| Formula | Symmetry | Method | Electron effective mass [mₑ] |
|---|---|---|---|
| LiThNTe | R-3m | PBEsol | 0.46 |
| Mg2HgZn3Te6 | P3m1 | r²SCAN | 0.11 |